Crystal; Symmetry; Case; Theory; Density of states within about 0.2 eV of the Fermi level [states/eV per atom]
orthorhombic ZnB2CSi; Pmn21; at a pressure of 1.5 GPa; GGA-PBE; 0.187